Compound, System, Method, Remark, Result
"amorphous WO3, OH coverage 4.1 nm⁻² (native WOx model)", "reaction O-H* + Ru(PhEt)(Et-chd) → O-Ru(Et-chd)(PhEt·H)* (Ru(PhEt)(Et-chd) = (1-ethyl-1,4-cyclohexadiene)(ethylbenzene)ruthenium), 1.46 nm² periodic slab, gas held at 10 Pa", transition-state theory on r2SCAN+rVV10, this method missed its lab check on sticking probabilities; a lower path may exist; an electron probably moves on adsorption; crowded by its periodic images; one patch of a glass that a learned potential made; the adsorbed molecule is an ion; with estimated vibrations, "log10 of the frequency factor for reaction of the adsorbed molecule in s⁻¹ at 250 °C 12.4; log10 k_fwd (k_fwd in s⁻¹, adsorbed reactant) at 250 °C 5.4"
bare Ru(0001) slab, "reaction CH3S* + H2O → MeSH + OH* at a full inhibitor layer of methanethiol (bound by MeSH → CH3S* + ½ H2; 6.3 per nm²), A = 1.57 nm² per cell", r2SCAN+rVV10, this method missed its lab check on layers' densities and losses, "ΔE_r for forming the adsorbed products from the non-interacting reactants 0.43 eV; reaction energy between isolated reactants and isolated products 1.63 eV; E(separated products) − E(separated reactants), with the surface annealed 1.33 eV; product desorption energy 1.21 eV"
"pair of bare Cu(111) and, as its reference, amorphous SiO2 with 4.1 OH/nm²", "initial uptake of hydridodimethylaluminium with no inhibitor, precursor partial pressure 10 Pa", transition-state theory on rev-vdW-DF2//r2SCAN+rVV10 (no better than guessing on published processes), "this method missed its lab check on sticking probabilities; first steps on ideal surfaces, not a film's selectivity; one patch of a glass that a learned potential made; the slab has a lower form; this approach missed its lab check on selectivity; uptake on Cu(111) may be too high", "lg of the substrate-to-substrate uptake rate ratio, Cu(111) divided by SiO2, T = 150 °C 0.0; lg of the substrate-to-substrate uptake rate ratio, Cu(111) divided by SiO2, T = 250 °C 0.0; lg of the substrate-to-substrate uptake rate ratio, Cu(111) divided by SiO2, T = 350 °C 0.0"
amorphous SiO2 surface with an OH density of 4.1 nm⁻², "Mo(CO)6 adsorbed on a full inhibitor layer of (dimethylamino)dimethyl(octyl)silane (bound by SiMe2(nOct)(NMe2) + H* → SiC10H23* + C2H7N; 2.8 per nm²), less one molecule per cell,, A = 1.45 nm² per cell", r2SCAN+rVV10, not checked against measurements; a better pose may have been missed; one patch of a glass that a learned potential made; the reference layer relaxed to a lower form; the slab has a lower form, "energy of molecular adsorption, with negative values meaning bound -0.52 eV"
bare Mo(110) slab, "reaction C8H17S* → C8H17* + S* at a full inhibitor layer of 1-octanethiol (bound by OctSH → C8H17S* + ½ H2; 5.9 per nm²), A = 1.54 nm² per cell", RPBE//r2SCAN+rVV10, r2SCAN+rVV10 missed its lab check on layers' densities and losses, ΔE‡ 0.96 eV
bare W(110) slab, "reaction HfCp2Me2 → Hf(C5H5)2Me* + Me* (HfCp2Me2 = bis(cyclopentadienyl)dimethylhafnium) at a full inhibitor layer of aniline (bound by aniline → C6H6N* + ½ H2; 2.7 per nm²), less one molecule per cell,, 1.48 nm² periodic slab, gas held at 10 Pa", transition-state theory on r2SCAN+rVV10, "not checked against measurements; a lower path may exist; the product can fall back, so it assumes a further step that takes 1 s; with estimated vibrations", "log10 of the net rate per site in s⁻¹ at 150 °C, ignoring competing reactions -4.0; log10 of the net rate per site in s⁻¹ at 250 °C, ignoring competing reactions -6.4; log10 of the net rate per site in s⁻¹ at 350 °C, ignoring competing reactions -8.0"
"OH-covered m-HfO2(-111) (terminal hydroxyls: 2.3 nm⁻², bridging hydroxyls: 2.3 nm⁻²)", "HfCl4 adsorbed on a full inhibitor layer of butanethiol (bound by BuSH + OH* → C4H9S* + H2O; 3.8 per nm²), less one molecule per cell,, 1.31 nm² periodic slab, gas held at 10 Pa", transition-state theory on ωB97M-V//r2SCAN+rVV10, not checked against measurements; with estimated vibrations, "log10(θ) at adsorption-desorption equilibrium for the intact molecule, 250 °C, reactions ignored 0.0"
bare Cu(111), "reaction [C4H3S]* + Ru(tmm)(CO)3 → [C4H3S]Ru(tmm)(CO)2* + CO (Ru(tmm)(CO)3 = tricarbonyl(trimethylenemethane)ruthenium) at a full inhibitor layer of thiophene (bound by thiophene → C4H3S* + ½ H2; 4.7 per nm²), 1.48 nm² cell, gas at 10 Pa", transition-state theory on rev-vdW-DF2//r2SCAN+rVV10, "not checked against measurements; a higher saddle may lie on the way; from a constrained structure, not a true saddle; other bonds change too; the constraint may raise the top; with estimated vibrations", "log10 of the net rate per site in s⁻¹ at 150 °C, ignoring competing reactions -23.6; log10 of the net rate per site in s⁻¹ at 250 °C, ignoring competing reactions -19.3; log10 of the net rate per site in s⁻¹ at 350 °C, ignoring competing reactions -16.3"
OH-terminated a-MoO3 (4.1 OH/nm²) as a model for molybdenum native oxide, "reaction [C5H4N]H* + MoCl5 → [C5H4N]MoCl4* + HCl at a full inhibitor layer of pyridine (bound by pyridine → C5H4N* + H*; 2.0 per nm²), less one molecule per cell,, A = 1.46 nm² per cell", rev-vdW-DF2//r2SCAN+rVV10, not checked against measurements; one patch of a glass that a learned potential made, ΔE_r for forming the adsorbed products from the non-interacting reactants 0.21 eV; reaction energy between isolated reactants and isolated products 0.79 eV
bare TiN(100) surface, "MoCl5 adsorbed on a full inhibitor layer of diethyl sulfide (bound by Et2S → C2H5S* + C2H5*; 2.2 per nm²), A = 1.78 nm² per cell", rev-vdW-DF2//r2SCAN+rVV10, not checked against measurements, "energy of molecular adsorption, with negative values meaning bound -2.94 eV"
bare C54-TiSi2(001), "reaction C5H7O2* + H2O → Hacac + OH* at a full inhibitor layer of acetylacetone (enol) (bound by Hacac → C5H7O2* + H*; 2.6 per nm²), 1.57 nm² cell, gas at 10 Pa", transition-state theory on optB88-vdW//r2SCAN+rVV10, r2SCAN+rVV10 missed its lab check on layers' densities and losses; includes a rearrangement of the surface; the slab has a lower form, "Arrhenius activation energy of the reaction from the adsorbed state at 250 °C 0.56 eV; log10 k_fwd (k_fwd in s⁻¹, adsorbed reactant) at 250 °C 8.5"
non-crystalline Si3N4 with 4.3 surface NH2 and 4.3 surface NH per square nanometer, "reaction N-H* + CCTBA → N-Co2(CO)6(C6H10·H)* (with further changes of bonds; CCTBA = dicobalt hexacarbonyl tert-butylacetylene), A = 1.16 nm² per cell", ωB97M-V//r2SCAN+rVV10, "r2SCAN+rVV10 missed its lab check on barriers; a higher saddle may lie on the way; a lower path may exist; a lower, reacted state exists; its edge-sharing tetrahedra may be unusually reactive; its electronic state is in doubt; one patch of a glass that a learned potential made; the slab has a lower form", surface reaction barrier starting from the adsorbed state 2.29 eV
bare Rh(111), "reaction MoO2Cl2 → MoOCl2* + O* at a full inhibitor layer of aniline (bound by aniline → C6H6N* + ½ H2; 3.0 per nm²), 0.99 nm² cell", r2SCAN+rVV10, not checked against measurements; r2SCAN+rVV10's magnetism here may be an artefact, ΔE_r for forming the adsorbed products from the non-interacting reactants -0.33 eV
Ge(100)-(2×1):H with one H per dimer atom, "reaction Ge-H* + aniline → Ge-NHPh* + H2, 1.28 nm² periodic slab, gas held at 10 Pa", transition-state theory on HSE06-D3(BJ)//r2SCAN+rVV10, r2SCAN+rVV10 missed its lab check on sticking probabilities; a lower path may exist; with estimated vibrations, "Arrhenius activation energy of the reaction from the adsorbed state at 250 °C 2.00 eV; log10 k_fwd (k_fwd in s⁻¹, adsorbed reactant) at 250 °C -7.8; log10 k_r (reverse reaction, k_r in s⁻¹) at 250 °C -3.0; log10 of the reactive sticking probability at 250 °C -20.2"
"Si(100)-(2×1), with one OH and one H on each dimer, and every OH on the same side of the row", "reaction Si-H* + Ru(tmm)(CO)3 → Si-Ru(CO)3(tmm·H)* (Ru(tmm)(CO)3 = tricarbonyl(trimethylenemethane)ruthenium) at a full inhibitor layer of (dimethylamino)trimethylsilane (bound by SiMe3(NMe2) + H* → SiC3H9* + C2H7N; 3.4 per nm²), less one molecule per cell,, 1.18 nm² cell, gas at 10 Pa", transition-state theory on HSE06-D3(BJ)//r2SCAN+rVV10, not checked against measurements; with estimated vibrations, "log10 k_fwd (k_fwd in s⁻¹, adsorbed reactant) at 250 °C -16.3"
a-Al2O3 (F coverage: 7.2 nm⁻²), "bis(ethylcyclopentadienyl)ruthenium adsorbed on a full inhibitor layer of aniline (bound by aniline → aniline*; 0.9 per nm²), A = 1.11 nm² per cell", transition-state theory on ωB97M-V//r2SCAN+rVV10, not checked against measurements; one patch of a glass that a learned potential made; the slab has a lower form; with estimated vibrations, Arrhenius activation energy of molecular desorption at 250 °C 0.87 eV; log10 of the molecular desorption rate constant in s⁻¹ at 150 °C 7.9; log10 of the molecular desorption rate constant in s⁻¹ at 250 °C 9.9; log10 of the molecular desorption rate constant in s⁻¹ at 350 °C 11.2